Computed values

wurtzite-type Ga0.67Sc0.33N(0001) capacitor with Al-terminated RuAl(001) electrodes at zero bias, thickness 8 cation layers, zigzag-chain ordering of the minority cation, RuAl in the CsCl structure strained to the film's in-plane lattice, single domain, abrupt interfaces by r2SCAN+rVV10 (remark: not checked against measurements) → lower principal misfit strain in the electrode fitted to the film (+ tensile, − compressive) -4.0 %, major principal strain imposed on the electrode to fit the film (positive in tension) -0.2 %